Calculated properties

With DFT-PBEsol, we obtain for the band of the wag of NH2 bonded to Hf and N (mixed with the N-N stretch of NH2 bonded to Hf and N; one mode per cell) at the reacting site after the step N-HfCl3* + N2H4 → N-HfCl2(NHNH2)* + HCl (earlier: HfCl4 binds at N-H and loses Cl as HCl) on β-Si3N4(0001) surface terminated with 6.0 NH2 and 6.0 NH per nm² (cell area 1.5 nm²) (remark: such values missed their lab check in r2SCAN+rVV10; the product may have lower forms) a harmonic wavenumber of 861 cm-1. Calculations on a C atom (bonded to 3 H and Si; one of 3 alike) of intact adsorbed SiMe3Cl on fluorinated wurtzite ZnO(10-10) (F coverage 11.9 nm⁻²) (at a coverage of 0.75/nm²) with r2SCAN ΔSCF on r2SCAN+rVV10 geometries (remark: not checked against measurements; the surface is metastable, as it has a lower form; at best metastable, as a reacted form is lower; a bond of the surface opens) yield a core-level C 1s binding-energy shift (relative to C bonded to 3 H and Si in gaseous SiMe3Cl) of 0.56 eV, an initial-state part of the C 1s shift (relative to C bonded to 3 H and Si in gaseous SiMe3Cl) of 1.40 eV and a final-state (screening) part of the C 1s shift (relative to C bonded to 3 H and Si in gaseous SiMe3Cl) of -0.84 eV. Calculations on Sc–O bond cleavage in ScF2(H2O)-OSc(OH)2(H2O) (a cluster model of Sc2O3) by F⁻ in aqueous solution (3 added explicit waters, c(etchant) = 1 mol/L, via initial addition of the new group to the metal) with ωB97M-V/C-PCM//B3LYP-D4 (remark: this method missed its lab check; the metal has fewer neighbors than in many solids, so may react far more easily than its film; the metal may hold too few waters; ωB97M-V's barriers on metals are below measured ones; forms with a further bridge, which can be much lower, were left out) yield a Gibbs energy barrier at 25 °C (largest rise from the reactants or any minimum reached first) of 54.0 kJ/mol and a log10 of the Eyring rate per bond in s⁻¹ (25 °C, 1 mol/L of etchant) of 3.3. Calculations on the La-Sc pair (La(Zr)–Sc(Zr)) in monoclinic ZrO2 (charge -1, spin 1/2, about C1 symmetry, nucleus: O with 1 Sc at 2.04 Å, 1 Zr at 2.09 Å, 1 O at 2.12 Å and 1 La at 2.37 Å, with the most spin) with DD-PBE0 on HSE06 geometries (remark: this charge is never the stable one) yield an isotropic ¹⁷O hyperfine coupling a of -56.2 MHz, an axial ¹⁷O hyperfine coupling b (A∥ = a + 2b) of -78.0 MHz, a quadrupole coupling eQVzz/h of ¹⁷O of -8.04 MHz and a net spin on the atom (in its Voronoi cell) of 0.480 electrons. Calculations on the In-In pair (In(Hf)–In(Hf)) in monoclinic HfO2 (P2_1/c) (charge -1, spin 1/2, about C1 symmetry, nucleus: O with 2 Hf at 2.01 to 2.13 Å and 1 In at 2.11 Å, 2.78 Å from the atom with the most spin) with DFT-HSE06 (remark: this charge is never the stable one) yield an isotropic ¹⁷O hyperfine coupling a of -9.67 MHz, an axial ¹⁷O hyperfine coupling b (A∥ = a + 2b) of -7.47 MHz, a quadrupole coupling eQVzz/h of ¹⁷O of -2.37 MHz, a field-gradient asymmetry η of 0.79, a net spin on the atom (in its Voronoi cell) of 0.041 electrons and a net s spin on the atom (in its PAW sphere) of 0.002 electrons. Calculations on Ag on Al's site in wurtzite AlN (P63mc) (net spin 1 μB at charge -1 and 0 μB at charge -2) with HISS (remark: such values missed their lab check) yield an emission width at 0 K (electron capture at charge -1) of 0.49 eV and an emission width at 0 K (hole capture at charge -2) of 0.49 eV. Calculations on MoO2Br2(ads) on the mixed Mo–Si termination of tetragonal MoSi2(110) with rev-vdW-DF2 yield a shortest bond from adsorbate Mo to surface Si of 2.42 Å, a shortest bond from adsorbate Mo to surface Mo of 2.84 Å, a shortest bond from adsorbate Br to surface Mo of 2.66 Å, a shortest bond from adsorbate O to surface Si of 1.75 Å, a shortest bond from adsorbate O to surface Mo of 2.02 Å and a longest Mo-Br bond length within the adsorbate of 2.77 Å. Calculations on gaseous PdCl2(PMe3) (name: dichloro(trimethylphosphine)palladium) with G0W0@ωB97X-D3(BJ)//ωB97X-D3(BJ) (remark: not checked against measurements) yield a binding energy of occupied level 1 (counted from the highest, with levels of like energy grouped) of 8.9 eV, a binding energy of occupied level 2 (counted from the highest, with levels of like energy grouped) of 9.3 eV, a binding energy of occupied level 3 (counted from the highest, with levels of like energy grouped) of 9.5 eV, a binding energy of occupied level 4 (counted from the highest, with levels of like energy grouped) of 10.5 eV, a binding energy of occupied level 5 (counted from the highest, with levels of like energy grouped) of 10.7 eV and a binding energy of occupied level 6 (counted from the highest, with levels of like energy grouped) of 10.7 eV.